- splitting of surface-bound Si3H8 into adsorbed SiH3SiHSiH3 and one hydrogen adatom on the silicon-terminated (10-12) face of NbSi2 precovered with 9.1 chlorine atoms per square nanometer, lateral cell area: 1.53 nm²: harmonic transition-state theory on rev-vdW-DF2 (remark: this method missed its lab check on clean surfaces' barriers; the surface itself rearranges; an adsorbed state may be short-lived; it may split as it lands; the layer has a lower arrangement that the search missed; the barrier may be too high, as the path starts above the reactants' lowest state; the layer rearranges into a higher form than its reference, and a lower one may exist; the search may have missed a lower arrangement of the layer; may include a further rebuilding of the surface) log10 of the forward rate coefficient in s⁻¹ at 200 °C -10.6, log10 of the forward rate coefficient in s⁻¹ at 300 °C -6.8, log10 of the forward rate coefficient in s⁻¹ at 400 °C -4.0
- the reaction SiHCl3* → SiHCl2* + Cl* on Si-terminated TaSi2(10-12) precovered with 15.7 F per nm², 1.53 nm² cell: harmonic transition-state theory on optB88-vdW//rev-vdW-DF2 (remark: the same calculation in rev-vdW-DF2 missed its lab check on clean surfaces' barriers; the surface itself rearranges; the layer rearranges into a lower form than its reference; the layer has a lower arrangement that the search missed; counts from the reactant's rearranged layer; the top may be too high, as its layer is in a higher form than the reactant's; the search may have missed a lower arrangement of the layer; may include a further rebuilding of the surface; further bonds break past the saddle) log10 of the forward rate coefficient in s⁻¹ at 200 °C -14.9, log10 of the forward rate coefficient in s⁻¹ at 300 °C -10.1, log10 of the forward rate coefficient in s⁻¹ at 400 °C -6.8
- reaction Ni(tmeda)Cl* → Ni(tmeda)* + Cl* on Ni/Si-terminated NiSi(010) (axes b < a < c), tmeda: tetramethylethylenediamine: harmonic transition-state theory on RPBE//rev-vdW-DF2 (remark: may include a sideways shift of the top layer, which this method favours; only an estimate, as no saddle converged) log10 of the forward rate coefficient in s⁻¹ at 200 °C 11.8, log10 of the forward rate coefficient in s⁻¹ at 300 °C 11.9, log10 of the forward rate coefficient in s⁻¹ at 400 °C 12.0, log10 of the reverse rate coefficient in s⁻¹ per surface site at 300 °C, for unit coverages of the reacting species 9.2
- the reaction hfac* → CHC(CF3)O* + CF3CO* on Ir(100), hfac: hexafluoroacetylacetonate: harmonic transition-state theory on rev-vdW-DF2 (remark: this method missed its lab check on barriers) log10 of the forward rate coefficient in s⁻¹ at 200 °C 7.2, log10 of the forward rate coefficient in s⁻¹ at 300 °C 8.2, log10 of the forward rate coefficient in s⁻¹ at 400 °C 9.0, log10 of the reverse rate coefficient in s⁻¹ per surface site at 300 °C, for unit coverages of the reacting species 1.9
- reaction Al(N(CH3)2)2(dmap)* → Al(N(CH3)2)2* + dmap* on Al-terminated NiAl(100), dmap: 1-dimethylamino-2-propoxide: harmonic transition-state theory on r2SCAN+rVV10//rev-vdW-DF2 (remark: the same calculation in rev-vdW-DF2 missed its lab check on barriers) log10 of the forward rate coefficient in s⁻¹ at 200 °C 8.0, log10 of the forward rate coefficient in s⁻¹ at 300 °C 8.9, log10 of the forward rate coefficient in s⁻¹ at 400 °C 9.6, log10 of the reverse rate coefficient in s⁻¹ per surface site at 300 °C, for unit coverages of the reacting species 6.0, log10 of the reactive uptake coefficient per gas-surface collision at T = 300 °C 0.0
- the reaction Ru(cymene)(tmm)* → Ru(CH2C(CH)CH2)(cymene)* + H* on Ru(0001) precovered with 7.5 NH per nm², 1.59 nm² cell, cymene: p-cymene, tmm: trimethylenemethane: harmonic transition-state theory on optB88-vdW//rev-vdW-DF2 (remark: the same calculation in rev-vdW-DF2 missed its lab check on clean surfaces' barriers; the layer has a lower arrangement that the search missed; may be too fast, as any rise to the separated fragments isn't counted) log10 of the forward rate coefficient in s⁻¹ at 200 °C 3.6, log10 of the forward rate coefficient in s⁻¹ at 300 °C 5.1, log10 of the forward rate coefficient in s⁻¹ at 400 °C 6.3
- *SiBr3CH3 decomposition to *SiBr3 + *CH3 over the Si-terminated (021) facet of ZrSi2 (lattice constants c < a < b): harmonic transition-state theory on RPBE//rev-vdW-DF2 (remark: only an estimate, as no saddle converged; further bonds break past the saddle; the reactant is unbound in this method, so this means little) log10 of the forward rate coefficient in s⁻¹ at 200 °C -5.7, log10 of the forward rate coefficient in s⁻¹ at 300 °C -2.5, log10 of the forward rate coefficient in s⁻¹ at 400 °C -0.3
- dissociation of adsorbed SiH2N(CH3)2 into adsorbed N(CH3)2 and SiH2 on the (110) surface of tetragonal MoSi2, Mo/Si-terminated: harmonic transition-state theory on r2SCAN+rVV10//rev-vdW-DF2 (remark: the same calculation in rev-vdW-DF2 missed its lab check on barriers) log10 of the forward rate coefficient in s⁻¹ at 200 °C 6.8, log10 of the forward rate coefficient in s⁻¹ at 300 °C 7.8, log10 of the forward rate coefficient in s⁻¹ at 400 °C 8.5, log10 of the reverse rate coefficient in s⁻¹ per surface site at 300 °C, for unit coverages of the reacting species 5.9
- CH3C(CH)CH3* → CH3C(C)CH3* + H* over the clean Al-terminated D023-ZrAl3(110) surface: harmonic transition-state theory on RPBE//rev-vdW-DF2 log10 of the forward rate coefficient in s⁻¹ at 200 °C 2.4, log10 of the forward rate coefficient in s⁻¹ at 300 °C 4.2, log10 of the forward rate coefficient in s⁻¹ at 400 °C 5.5, log10 of the reverse rate coefficient in s⁻¹ per surface site at 300 °C, for unit coverages of the reacting species 8.8
- reaction Ti(CH3)2Cp2* → Ti(CH3)2(Cp)* + (Cp)* on Si/Ti-terminated C54-TiSi2(131) (axes a < b < c): harmonic transition-state theory on r2SCAN+rVV10//rev-vdW-DF2 (remark: the same calculation in rev-vdW-DF2 missed its lab check on barriers; only an estimate, as no saddle converged) log10 of the forward rate coefficient in s⁻¹ at 200 °C 2.8, log10 of the forward rate coefficient in s⁻¹ at 300 °C 5.0, log10 of the forward rate coefficient in s⁻¹ at 400 °C 6.6, log10 of the reverse rate coefficient in s⁻¹ per surface site at 300 °C, for unit coverages of the reacting species -13.9, log10 of the reactive uptake coefficient per gas-surface collision at T = 300 °C 0.0
- loss of one Br atom from adsorbed SiHBr to the surface, forming SiH* and Br*, on Si-terminated Mo5Si3(110): harmonic transition-state theory on optB88-vdW//rev-vdW-DF2 (remark: the same calculation in rev-vdW-DF2 missed its lab check on barriers) log10 of the forward rate coefficient in s⁻¹ at 200 °C 6.8, log10 of the forward rate coefficient in s⁻¹ at 300 °C 7.8, log10 of the forward rate coefficient in s⁻¹ at 400 °C 8.5, log10 of the reverse rate coefficient in s⁻¹ per surface site at 300 °C, for unit coverages of the reacting species 3.9
- surface reaction SiCl4* → SiCl3* + Cl* over Si-terminated CoSi2(111) with a preadsorbed ethylcyclopentadienyl density of 3.4 per nm², lateral cell area: 1.49 nm²: harmonic transition-state theory on r2SCAN+rVV10//rev-vdW-DF2 (remark: the same calculation in rev-vdW-DF2 missed its lab check on clean surfaces' barriers; the layer has a lower arrangement that the search missed; the barrier may be too low, as DFT didn't follow the whole path; may be too fast, as any rise to the separated fragments isn't counted) log10 of the forward rate coefficient in s⁻¹ at 200 °C -7.6, log10 of the forward rate coefficient in s⁻¹ at 300 °C -4.0, log10 of the forward rate coefficient in s⁻¹ at 400 °C -1.4, base-10 logarithm of the reaction probability per incident gas molecule at 300 °C, if not blocked by the layer -16.6
- dissociation of Al(CH3CH(CH2)CH3)2(Cp)* into Al(CH3CH(CH2)CH3)(Cp)* and CH3CH(CH2)CH3* on Al/Ir-terminated IrAl(110): harmonic transition-state theory on RPBE//rev-vdW-DF2 (remark: an adsorbate's ring lies on the surface, and has nearly left its metal) log10 of the forward rate coefficient in s⁻¹ at 200 °C 9.9, log10 of the forward rate coefficient in s⁻¹ at 300 °C 10.4, log10 of the forward rate coefficient in s⁻¹ at 400 °C 10.8, log10 of the reverse rate coefficient in s⁻¹ per surface site at 300 °C, for unit coverages of the reacting species 3.7
- splitting of surface-bound Ti(CH3)Cl3 into adsorbed Ti(CH3)Cl2 and one chlorine adatom on the aluminum-terminated (110) face of Al3Ti precovered with 17.1 hydrogen atoms per square nanometer, lateral cell area: 1.4 nm²: harmonic transition-state theory on RPBE//rev-vdW-DF2 (remark: the search may have missed a lower arrangement of the layer; may be too fast, as any rise to the separated fragments isn't counted) log10 of the forward rate coefficient in s⁻¹ at 200 °C 9.6, log10 of the forward rate coefficient in s⁻¹ at 300 °C 10.0, log10 of the forward rate coefficient in s⁻¹ at 400 °C 10.4
- loss of one F atom from adsorbed Al(CH3)2F to the Pt(111) surface, leaving Al(CH3)2* and F*: harmonic transition-state theory on r2SCAN+rVV10//rev-vdW-DF2 (remark: the same calculation in rev-vdW-DF2 missed its lab check on barriers; a bond is so stretched that an adsorbate may be little more than its pieces; the barrier may be far too high, as the path may not begin at the reactant's lowest pose; a reactant or product has no intact minimum) log10 of the forward rate coefficient in s⁻¹ at 200 °C -5.7, log10 of the forward rate coefficient in s⁻¹ at 300 °C -2.4, log10 of the forward rate coefficient in s⁻¹ at 400 °C -0.1
- reaction Rh(C2H4)2(Cp)* + O* → Rh(cyclo[CCHCHCHCH])(C2H4)2* + OH* on Rh(100): harmonic transition-state theory on r2SCAN+rVV10//rev-vdW-DF2 (remark: the same calculation in rev-vdW-DF2 missed its lab check on barriers; an adsorbate's ring lies on the surface, and has nearly left its metal) log10 of the forward rate constant in s⁻¹ at 200 °C, per site at unit coverages 0.9, log10 of the forward rate constant in s⁻¹ at 300 °C, per site at unit coverages 2.8, log10 of the forward rate constant in s⁻¹ at 400 °C, per site at unit coverages 4.2, log10 of the reverse rate coefficient in s⁻¹ per surface site at 300 °C, for unit coverages of the reacting species -2.0
- reaction Ni(iPr-dad)* + O* → Ni* + CH3CH(CH3)NCH(O)CHNCH(CH3)CH3* on Ni(111), iPr-dad: 1,4-diisopropyl-1,4-diazabutadiene: harmonic transition-state theory on r2SCAN+rVV10//rev-vdW-DF2 (remark: the same calculation in rev-vdW-DF2 missed its lab check on barriers; the saddle is only one stage's, and another may be higher; DFT didn't follow the whole path) log10 of the forward rate constant in s⁻¹ at 200 °C, per site at unit coverages -5.5, log10 of the forward rate constant in s⁻¹ at 300 °C, per site at unit coverages -2.2, log10 of the forward rate constant in s⁻¹ at 400 °C, per site at unit coverages 0.1, log10 of the reverse rate coefficient in s⁻¹ per surface site at 300 °C, for unit coverages of the reacting species 9.0
- dissociation of adsorbed SiHCl3 into SiHCl2* and Cl* on Ni-terminated δ-Ni2Si(100) (lattice parameters b < a < c) bearing 13.4 Si atoms per nm², lateral cell area: 1.05 nm²: harmonic transition-state theory on r2SCAN+rVV10//rev-vdW-DF2 (remark: the same calculation in rev-vdW-DF2 missed its lab check on clean surfaces' barriers) log10 of the forward rate coefficient in s⁻¹ at 200 °C 6.7, log10 of the forward rate coefficient in s⁻¹ at 300 °C 7.6, log10 of the forward rate coefficient in s⁻¹ at 400 °C 8.3, log10 of the reactive uptake coefficient per gas-surface collision at T = 300 °C -4.4
- reaction Sc(Me-amd)3* → Sc(Me-amd)2* + Me-amd* on Al/Sc-terminated Al3Sc(111) precovered with 2.0 Me-amd per nm², 2.03 nm² cell, Me-amd: N,N'-dimethylacetamidinate: harmonic transition-state theory on RPBE//rev-vdW-DF2 (remark: the layer rearranges into a higher form than its reference, and a lower one may exist; may be too fast, as any rise to the separated fragments isn't counted; the reactant is unbound in this method, so this means little) log10 of the forward rate coefficient in s⁻¹ at 200 °C -24.6, log10 of the forward rate coefficient in s⁻¹ at 300 °C -18.9, log10 of the forward rate coefficient in s⁻¹ at 400 °C -14.8
- reaction Al(acac)I* → AlI* + acac* on Al/Cu-terminated θ-CuAl2(101), acac: acetylacetonate: harmonic transition-state theory on optB88-vdW//rev-vdW-DF2 (remark: the same calculation in rev-vdW-DF2 missed its lab check on barriers) log10 of the forward rate coefficient in s⁻¹ at 200 °C 1.2, log10 of the forward rate coefficient in s⁻¹ at 300 °C 3.6, log10 of the forward rate coefficient in s⁻¹ at 400 °C 5.3, log10 of the reverse rate coefficient in s⁻¹ per surface site at 300 °C, for unit coverages of the reacting species 8.6
- loss of one H atom from adsorbed CH3CHI to the Cu(111) surface, leaving CH2CHI* and H*: harmonic transition-state theory on rev-vdW-DF2 (remark: this method missed its lab check on barriers; only an estimate, as no saddle converged; further bonds break past the saddle) log10 of the forward rate coefficient in s⁻¹ at 200 °C -0.3, log10 of the forward rate coefficient in s⁻¹ at 300 °C 2.0, log10 of the forward rate coefficient in s⁻¹ at 400 °C 3.6, log10 of the reverse rate coefficient in s⁻¹ per surface site at 300 °C, for unit coverages of the reacting species 5.9
- reaction SiN(CH3)2* → N(CH3)2* + Si* on Ru/Si-terminated CsCl-type RuSi(110) precovered with 6.2 C per nm², lateral cell area: 0.97 nm²: harmonic transition-state theory on optB88-vdW//rev-vdW-DF2 (remark: the same calculation in rev-vdW-DF2 missed its lab check on clean surfaces' barriers; the surface itself rearranges; the layer rearranges into a higher form than its reference, and a lower one may exist; an adsorbed state may be short-lived; the saddle has no imaginary mode on a rigid slab; may include a further rebuilding of the surface; the barrier may be too low, as DFT didn't follow the whole path; the saddle is mainly another motion than the bond's breaking) log10 of the forward rate coefficient in s⁻¹ at 200 °C 4.8, log10 of the forward rate coefficient in s⁻¹ at 300 °C 6.1, log10 of the forward rate coefficient in s⁻¹ at 400 °C 7.1
- CH3OH* decomposition into CH3* and OH* on the Mo(110) surface carrying 2.3 acac groups per nm², 1.75 nm² cell, acac: acetylacetonate: harmonic transition-state theory on rev-vdW-DF2 (remark: this method missed its lab check on clean surfaces' barriers; the layer has a lower arrangement that the search missed; the barrier may be too low, as DFT didn't follow the whole path) log10 of the forward rate coefficient in s⁻¹ at 200 °C 2.8, log10 of the forward rate coefficient in s⁻¹ at 300 °C 4.8, log10 of the forward rate coefficient in s⁻¹ at 400 °C 6.3, base-10 logarithm of the reaction probability per incident gas molecule at 300 °C, if not blocked by the layer -5.1
- conversion of Ta(N(CH3)2)5(NH3)* to Ta(N(CH3)2)5* + NH3* on the N-terminated (10-11) facet of ε-TaN: harmonic transition-state theory on RPBE//rev-vdW-DF2 log10 of the forward rate coefficient in s⁻¹ at 200 °C -4.3, log10 of the forward rate coefficient in s⁻¹ at 300 °C -1.6, log10 of the forward rate coefficient in s⁻¹ at 400 °C 0.2